Computed values

harmonic transition-state theory on RPBE//rev-vdW-DF2 predicts that the dissociation of adsorbed RuH(PF$_{2}$)$_{2}$(PF$_{3}$) into adsorbed Ru(PF$_{2}$)$_{2}$(PF$_{3}$) and H on Ru(0001) has a log10 of the forward rate constant in s⁻¹ (200 °C) of 11.1, a log10 of the forward rate constant in s⁻¹ (300 °C) of 11.4 and a log10 of the forward rate constant in s⁻¹ (400 °C) of 11.7.